Computed values

| crystal | space group | case | functional | remark | result |
|---|---|---|---|---|---|
| 2L MoS<sub>2</sub> (3R, AbA/BcB) | - | with -2% biaxial strain applied, stacking notation starts at the bottom, capitals mark anions | HSE06 on r²SCAN+rVV10 geometries | not checked against measurements | zone-center VBM energy with the top-side vacuum level set to zero -6.142 eV; proportion of the valence-band-edge state localised in layer 1 from the bottom 48 %; proportion of the valence-band-edge state localised in layer 2 from the bottom 52 %; CBM energy at 0.53 of the distance from Γ to K, referenced to the top-surface vacuum level -4.055 eV; wavefunction weight on layer 1 from the bottom at the conduction band edge E<sub>c</sub> 57 %; wavefunction weight on layer 2 from the bottom at the conduction band edge E<sub>c</sub> 43 % |
| CH<sub>3</sub>I(ads) → CH<sub>3</sub>(ads) + I(ads) on the Mo(111) surface | - | - | RPBE//rev-vdW-DF2 | - | activation energy from the adsorbed reactant 0.21 eV; E<sub>TS</sub> − E(gas-phase reactant) -0.23 eV |
| hydrogen-passivated germanium (001) surface with 2×1 periodicity | - | reaction H* + H* → H2(g) (recombinative desorption; both atoms leave one Ge atom) with both atoms from the first of two neighbouring top atoms that aren't dimerised (GeH-H and GeH-H), 2.56 nm² supercell | RPBE//r²SCAN+rVV10 | not checked against measurements | ΔE to the non-interacting products (reaction energy) 0.43 eV; reaction energy to the adsorbed products, before desorption 0.80 eV |
| VSi<sub>2</sub> (vanadium silicide) | P6<sub>2</sub>22 | hydrogen hopping between interstitial positions, ∥ [001] (fastest axis), w/o tunneling | RPBE + harmonic transition-state theory on rescaled r²SCAN geometries and vibrations | not checked against measurements | log10 diffusivity (m²/s, T = 100 °C) -11.4; log10 diffusivity (m²/s, T = 400 °C) -9.1; log10 diffusivity (m²/s, T = 800 °C) -8.0; diffusion activation energy Q (from the slope of the Arrhenius plot at 400 °C) 0.39 eV; base-10 logarithm of the Arrhenius prefactor for diffusion in m²/s at 400 °C -6.2 |
| OSiO adsorbate on the Al/Ir-terminated IrAl(110) facet | - | - | rev-vdW-DF2 | - | sum of net atomic Bader charges over the adsorbate -0.82 e; ΔΦ<sub>ads</sub> at an area of 1.02 nm² per adsorbate 0.49 eV; highest-frequency harmonic mode of the adsorbate 984 1/cm |
| dimer-reconstructed (100) face of Si<sub>0.5</sub>Ge<sub>0.5</sub> with OH bound to each dimer's silicon atom and H to its germanium partner, alternating sides along the row | - | etch step (*Ge)(*GeH)(*Si)Si(OH) + HF(g) → (*Ge)(*Si)SiF(OH) + *GeH2 (HF breaking the Si-Ge dimer bond), initial d(Si–O) = 1.66 Å, d(Si–Si) = 2.36 Å, d(Si–Ge) = 2.40 and 2.46 Å at the reacting Si, 2.46 Å bond cleaved, 1.22 nm² supercell | r²SCAN+rVV10 | one random arrangement of the alloy | ΔZPE‡ (relative to the adsorbed state) -0.10 eV; zero-point vibrational energy (ZPVE) contribution to the transition state energy relative to isolated reactants -0.01 eV; ZPE correction to the reactant adsorption energy 0.09 eV; ZPE correction to ΔE<sub>rxn</sub> (product relative to separated reactants) 0.04 eV |
| amorphous Si<sub>3</sub>N<sub>4</sub> with 4.3×10¹⁴ cm⁻² NH<sub>2</sub> and 4.3×10¹⁴ cm⁻² NH | - | reaction Mo(CO)6 → MoC6O6(NH2)* (in which the surface's Si-N bond parts, with what it took from the surface in brackets) at a full inhibitor layer of hexafluoroacetylacetone (enol) (bound by Hhfac + NH2* → C5HO2F6* + NH3; 1.7 per nm²), 1.16 nm² supercell, gas pressure 10 Pa | transition-state theory on HSE06-D3(BJ)//r²SCAN+rVV10 | not checked against measurements; its edge-sharing tetrahedra may be unusually reactive; one patch of a glass that a learned potential made; the product can fall back, so it assumes a further step that takes 1 s; the slab has a lower form; with estimated vibrations | log10 of the net turnover frequency in s⁻¹ at 150 °C, neglecting competing reactions -16.3; log10 of the net turnover frequency in s⁻¹ at 250 °C, neglecting competing reactions -13.4; log10 of the net turnover frequency in s⁻¹ at 350 °C, neglecting competing reactions -12.8 |
| the reaction BBB* → B2* + B* on Ni/Si-terminated NiSi(111) | - | - | harmonic transition-state theory on RPBE//rev-vdW-DF2 | the saddle has no imaginary mode on a rigid slab; the barrier may be too low, as DFT didn't follow the whole path | log₁₀(k_−1/s⁻¹), reverse step, per site with θ = 1 for each reacting adsorbate, T = 300 °C 2.7 |
| pyrite-type PtP<sub>2</sub> | - | - | RPBE//rev-vdW-DF2 | not checked against measurements | enthalpy of formation at 298 K from solid Pt and black phosphorus (harmonic approximation) -0.691 eV/atom |
| HfO2/SiO2 on Si(110) | - | Si atom (bonded to 4 O at 1.60 to 1.64 Å; 4.0 Å from the defect's centre; 1.4 Å into the amorphous SiO2 from the Si/SiO2 interface at the channel's upper face) at a Si dangling bond (backed by three Si, a centre of the Pb family) (charge 0; spin moment 1 μB; 0.9 Å into the Si from the Si/SiO2 interface at the channel's upper face) in a stack | PBEsol ΔSCF on HSE06 geometries | atoms' shifts narrowly missed their lab check; one small model of the interface; the frozen core made Si's shifts 12% too large in test molecules | contribution of initial-state effects to the silicon 2p XPS shift compared with the same atom without the defect 0.08 eV; final-state (screening) contribution to the Si 2p binding energy shift relative to the same atom in the defect-free structure -0.03 eV |
| NaTaO<sub>3</sub> crystallized in a perovskite lattice | - | film orientation (001), biaxial strain 0%, space group Pnma (No. 62), pseudocubic frame with a ≤ b, single domain, temperature 0 K, constant strain | GGA-PBEsol | the same calculation in r2SCAN+rVV10 missed its lab check; the soft mode is very sensitive to the pseudopotentials | through-thickness large-signal dielectric constant κ for a ±1 MV/cm field swing 134; through-thickness polarization induced by a 1 MV/cm field 11.75 μC/cm2; energy stored per unit volume at a through-thickness field of 1 MV/cm 5.21 J/cm³ |
| the Ru vacancy on Al/Ru-terminated Os2Al3-type Ru2Al3(112) | - | ideal cut, lowest-energy termination | r²SCAN | not checked against measurements; a lower path may exist; uses lower magnetic states in which it wasn't relaxed; this ideal face wouldn't be stable in equilibrium | harmonic TST attempt frequency for the hop across [-110] 56 THz; unstable-mode frequency at the saddle point, across [-110] (magnitude) 2.6 THz |
| isolated neutral C–W diatomic system | - | lowest state found, E(AB) − E(A) − E(B) | scalar-relativistic PBE0 | not checked against measurements; lacks spin-orbit coupling, which matters here | potential energy of interaction with the atoms 0.8 Å apart 122.9 eV; potential energy of interaction with the atoms 0.9 Å apart 69.85 eV; potential energy of interaction with the atoms 1 Å apart 38.99 eV; potential energy of interaction with the atoms 1.1 Å apart 20.53 eV; potential energy of interaction with the atoms 1.2 Å apart 9.299 eV; potential energy of interaction with the atoms 1.3 Å apart 2.447 eV |
| (2,4-dimethylpentadienyl)(ethylcyclopentadienyl)ruthenium adsorbed on bare β-Mo2N(001) | - | adsorbed without dissociation, 0.69/nm² | r²SCAN+rVV10 | partly dissociated, with a bond stretched by over 18%; the surface is metastable, as it has a lower form | distortion energy of the surface on adsorption 1.94 eV; adsorbate contribution to the deformation energy 6.73 eV; interaction energy of the deformed adsorbate and surface -11.74 eV; nonlocal dispersion contribution to the adsorption energy -1.47 eV |
| clean (111) facet of Cu | - | reaction Hf(NEtMe)4 → Hf(NEtMe)3* + NEtMe* (Hf(NEtMe)4 = tetrakis(ethylmethylamido)hafnium) at a full inhibitor layer of butanethiol (bound by BuSH → C4H9S* + ½ H2; 6.1 per nm²), 1.48 nm² supercell, gas pressure 10 Pa | transition-state theory on optB88-vdW//r²SCAN+rVV10 | not checked against measurements; a higher saddle may lie on the way; a product has no bond to the surface, and might desorb; a surface atom is drawn up, over an unknown barrier; from a constrained structure, not a true saddle; includes a rearrangement of the surface; the product can fall back, so it assumes a further step that takes 1 s; the top may be a constrained point on the way into the layer; with estimated vibrations | log10 of the net turnover frequency in s⁻¹ at 150 °C, neglecting competing reactions -25.8; log10 of the net turnover frequency in s⁻¹ at 250 °C, neglecting competing reactions -24.1; log10 of the net turnover frequency in s⁻¹ at 350 °C, neglecting competing reactions -22.8 |
| polar Pca2₁ ZrO<sub>2</sub> containing Sr on 3.12% of cation sites together with compensating O-site vacancies on 1.56% of O sites | - | (001) film, equibiaxial strain -2%, one SQS realization (Zr<sub>31</sub>SrO<sub>63</sub>), lowest unconstrained path found for polarization switching in 32 f.u. | HSE06 on r²SCAN+rVV10 geometries | - | theoretical energy gap (at the transition state) 5.23 eV |
| clean (0001) facet of Ru | - | HfI4 adsorbed on a full inhibitor layer of pyridine (bound by pyridine → pyridine*; 2.5 per nm²), surface cell area 1.57 nm² | transition-state theory on optB88-vdW//r²SCAN+rVV10 | not checked against measurements; with estimated vibrations | Arrhenius activation energy of molecular desorption at 250 °C 0.65 eV; log10 of the molecular desorption rate constant in s⁻¹ at 150 °C 10.0; log10 of the molecular desorption rate constant in s⁻¹ at 250 °C 11.5; log10 of the molecular desorption rate constant in s⁻¹ at 350 °C 12.5 |
| SrNi<sub>5</sub>P<sub>3</sub> (strontium nickel phosphide) | Cmcm | r2SCAN-optimized geometry with lattice parameters a < c < b | LAK | - | product of bulk resistivity and electron mean free path for current along a, with constant mean free path 15.1 ×10⁻¹⁶ Ω m²; (ρ₀λ)_b, constant mean free path 30.0 ×10⁻¹⁶ Ω m²; ρ₀λ product along c (constant mean free path approximation) 24.0 ×10⁻¹⁶ Ω m²; ratio λ/⟨σ⟩ of mean free path to direction-averaged conductivity (constant λ) 21.3 ×10⁻¹⁶ Ω m² |
| hydrogen interstitial defect in amorphous In-Ga-Zn oxide of metal composition In:Ga:Zn = 3:1:1 | - | - | HISS | a learned potential made the glass; not checked against measurements; some of its traps are shallow in r2SCAN, and may ionise in a larger cell | site-to-site spread (1σ) in the energy of an OH group next to two trapped electrons, referenced to the hydride, for charge state -1 0.43 eV |
| reaction CH<sub>3</sub>CH<sub>2</sub>CH<sub>2</sub>CH<sub>2</sub>(a) → CH<sub>3</sub>CH<sub>2</sub>CH<sub>2</sub>CH(a) + H(a) on Al-terminated γ-TiAl(110) | - | - | harmonic transition-state theory on optB88-vdW//rev-vdW-DF2 | the same calculation in rev-vdW-DF2 missed its lab check on barriers | log10 k<sub>fwd</sub> (s⁻¹) at 200 °C 4.7; log10 k<sub>fwd</sub> (s⁻¹) at 300 °C 6.0; log10 k<sub>fwd</sub> (s⁻¹) at 400 °C 7.0; log₁₀(k_−1/s⁻¹), reverse step, per site with θ = 1 for each reacting adsorbate, T = 300 °C 2.0 |
| amorphous In-Ga-Zn oxide (In:Ga:Zn = 1:1:4) | - | Ga atom (neighbours O at 1.88, 1.91, 1.92 and 2.04 Å; H at 1.74 Å; nearest metal Zn at 2.90 Å; 1.74 Å from the defect) at an O vacancy holding one H (charge +1; as H on metal; the missing O was bonded to 1 In, 1 Ga and 2 Zn; nearest metals Ga at 1.9 Å, Zn at 2.0 Å, In at 2.5 Å, Zn at 2.6 Å and Zn at 3.3 Å) | LAK on r²SCAN geometries | such values missed their lab check; a learned potential made the glass; the sign means little, as η is near 1 | ⁷¹Ga quadrupole coupling constant (C_Q) 25.2 MHz; quadrupolar asymmetry parameter η<sub>Q</sub> 0.92 |
| an isolated pair of neutral Mg and Cu atoms | - | lowest electronic state found, relative to the separate atoms | scalar-relativistic CCSD(T) | not checked against measurements | potential energy of interaction with the atoms 1 Å apart 53.83 eV; potential energy of interaction with the atoms 1.1 Å apart 33.55 eV; potential energy of interaction with the atoms 1.2 Å apart 21.45 eV; potential energy of interaction with the atoms 1.3 Å apart 13.99 eV; potential energy of interaction with the atoms 1.4 Å apart 9.201 eV; potential energy of interaction with the atoms 1.5 Å apart 6.003 eV |
| a free-standing (010) film of 2 cation layers cut from monoclinic (P21/c) ZrO2 | - | bare | one-shot HSE06 on r²SCAN+rVV10 orbitals and geometries | not checked against measurements; it may have no barrier to the lower form; only metastable; the k-mesh can miss a band edge | ionisation energy I measured to the upper of the slab's two vacuum levels 8.16 eV; ionization energy (IE) on the side with the lower vacuum energy 8.12 eV; electron affinity χ on the side with the higher vacuum level 3.39 eV; electron affinity (E<sub>vac</sub> − E<sub>C</sub>), lower-E<sub>vac</sub> surface 3.35 eV; theoretical energy gap (counting any surface states) 4.77 eV |
| gas-phase EI fragmentation pathway GaCl<sub>2</sub>(NSi<sub>2</sub>H<sub>6</sub>) + e⁻ → GaCl(NSi<sub>2</sub>H<sub>6</sub>) + Cl⁺ + 2e⁻ | - | - | PBE0-D3(BJ)//ωB97X-D3(BJ) | not checked against measurements | thermochemical threshold at 0 K 17.19 eV |